DFT results

Compound; Symmetry; Method; Result
Cs2Li2NpS4; C2/m; r2SCAN+rVV10; elastic constant C46 1.7 GPa
C4H2CsN3O4; P21/c; r2SCAN+rVV10; "elastic constant C44 15.1 GPa; elastic constant C55 18.6 GPa; elastic constant C66 13.6 GPa; elastic constant C15 6.7 GPa; elastic constant C25 7.0 GPa; elastic constant C35 7.0 GPa"